First-principles data

crystal	symmetry	system	functional	remark	result
Pt11Ni2In9	C2/m	-	PBE	-	atomic volume 18 Å³ per atom
Mn3FeNi12	P4/mmm	biaxially strained by +4.5% in the (001) plane	PBEsol	-	near-Fermi-level density of states (DOS, window half-width ≈ 0.4 eV) 0.974 states/eV per atom; DOS spin polarization near E_F -0.89 %; maximum spin magnetic moment on a single atom 3.038 μ_B
GeBiSbTe4	P2	-	SevenNet-l3i5 (machine-learned potential)	-	enthalpy of formation -0.1 eV per atom
BiSbTe3	C2	-	PET-MAD-S 1.6 (machine-learned potential)	doubtful: it relaxed to a cell whose proportions differ from the given one's by over 8%	enthalpy of formation -0.1 eV per atom